MACE-MPA-0 (machine-learned potential) run on Te2SeSO8 [Cm], -2.4% uniaxial strain along [100], other dimensions held finished: strain energy per atom = 2.226 meV atom⁻¹, uniaxial stress (+ tensile, − compressive) = -1.862 GPa